H_i near the a-HfO₂/a-In₂O₃ interface, 0.5 Å deep in the amorphous HfO₂ measured from interface #2, number of bonds: 1 to O for charge +1 e, 2 to In for charge -1 e | TASK (remark: one site in one model; shallow levels aren't counted; its depth differs with its charge) | stable defect charge from VBM to CBM of amorphous In₂O₃: 1 e